Calculated properties

substitutional Sn on the W site in amorphous W₅₀Si₂₀N₃₀ (arithmetic mean over sites) was studied in r2SCAN (remark: not checked against measurements; a learned potential made the glass; only 1 site gave a value; sites were chosen for an easy hop of the host's atom), where its binding energy to a neighboring W vacancy (positive = attractive) equals 0.67 eV, its migration barrier into a neighboring W vacancy equals 0.91 eV and its vacancy-mechanism activation energy referenced to W self-diffusion, ΔEm − Eb with Eb positive for attraction equals -1.92 eV.